Calculated properties

r2SCAN+rVV10 gives C$_{56}$H$_{44}$ glass (2.476 g/cm3) (remark: a learned potential made the glass; the glass is under strong stress) an isotropic pressure of 32.0 GPa.
r2SCAN+rVV10 gives Si$_{59}$C$_{41}$ glass (2.348 g/cm3) (remark: a learned potential made the glass) an isotropic pressure of -6.5 GPa.